Formula & Symmetry & Functional & V/N [A^3/atom] \\
\hline
PtIrKSiAs & Imm2 & r2SCAN & 22 \\
Ge3I4Br2 & P-3m1 & r²SCAN+D4 & 34 \\